Simulation summary

Crystal & Symmetry & Case & Method & Result & measured \\
\hline
NiAs-type CrTe & P63/mmc & - & DFT (PBE) & density of states within about 0.2 eV of the Fermi energy 0.558 states/eV per atom; spin polarisation near the Fermi level 41.73 %; highest spin magnetic moment among all atomic sites 3.361 μ_B & ordered moment 2.45 μB (NiAs type, for Cr) \\
CdGeN2 & P3m1 & at 3 GPa & DFT (PBE) & density of states within about 0.2 eV of the Fermi energy 0.124 states/eV per atom & - \\
VMoN$_2$ & P$\bar{3}$m1 & +3% biaxial strain in the (0001) plane & DFT-LDA & density of states within about 0.2 eV of the Fermi energy 0.497 states/eV per atom; average band velocity magnitude at E$_F$ 4.566 10⁵ m/s & - \\
Ta$_2$Nb$_2$CN$_3$ & P3m1 & - & PW91 & density of states within about 0.2 eV of the Fermi energy 0.265 states/eV per atom & - \\
ordered WGe$_{0.5}$Si$_{0.5}$ & P$\bar{6}$m2 & - & r2SCAN meta-GGA & density of states within about 0.2 eV of the Fermi energy 0.302 states/eV per atom; average band velocity magnitude at E$_F$ 4.798 10⁵ m/s; G$_H$ 117.7 GPa; Hill Young's modulus E$_H$ 299.9 GPa; C$_{11}$ 295.8 GPa; C$_{12}$ 136.9 GPa & - \\
Cu3Ag3Sn2 & P4mm & at 2.5 GPa & DFT (PBE) & density of states within about 0.2 eV of the Fermi energy 0.296 states/eV per atom & - \\
LiLaSnP$_2$ & Pmmm & - & DFT (PBEsol) & density of states within about 0.2 eV of the Fermi energy 0.304 states/eV per atom & - \\
VCrB7C & Pm & - & r2SCAN meta-GGA & density of states within about 0.2 eV of the Fermi energy 0.105 states/eV per atom & - \\
ordered Sn$_{0.25}$Ge$_{0.75}$ & R3m & +2% biaxial strain in the (11-20) plane, other dimensions held & DFT-LDA & density of states within about 0.2 eV of the Fermi energy 0.086 states/eV per atom & - \\
ordered W$_{0.5}$Mo$_{0.5}$Co$_3$ & P$\bar{6}$m2 & +2% uniaxial strain along [0001] & WC & density of states within about 0.2 eV of the Fermi energy 0.815 states/eV per atom; spin polarisation near the Fermi level -2.63 %; highest spin magnetic moment among all atomic sites 0.363 μ_B & - \\
rock-salt tantalum carbide & Fm$\bar{3}$m & - & WC & density of states within about 0.2 eV of the Fermi energy 0.313 states/eV per atom; average band velocity magnitude at E$_F$ 9.655 10⁵ m/s & - \\
copper & - & at 4 GPa & DFT-LDA & density of states within about 0.2 eV of the Fermi energy 0.292 states/eV per atom; average band velocity magnitude at E$_F$ 11.06 10⁵ m/s & - \\